Computed values

- Ga1 La2 Pt1 (P2<sub>1</sub>/m, monoclinic): OFR2 (remark: doubtful: it includes the strain energy of another functional's geometry) enthalpy of formation -0.9 eV per atom
- B1 Ca1 N3 Sr2 (P4/mmm, tetragonal), (110) face, 5.2 Å thick layer: HSE06 electron affinity χ 1.4 eV
- RbCdBiBr6 (P312): PBEsol enthalpy of formation -1.2 eV per atom
- Ag1 Ru1 (R-3m, rhombohedral): r²SCAN electronic density of states near the Fermi level (within about 0.2 eV) 1.304 states/eV per atom, Fermi-surface average of v<sub>F</sub> 3.744 10⁵ m/s